First-principles data

- O<sub>4</sub>SeTeY<sub>4</sub> in Cmmm: LAK (remark: doubtful: it includes the strain energy of another functional's geometry) mixing enthalpy with respect to I4/mmm Y<sub>2</sub>O<sub>2</sub>Te and I4/mmm Y<sub>2</sub>O<sub>2</sub>Se 6.594 meV atom⁻¹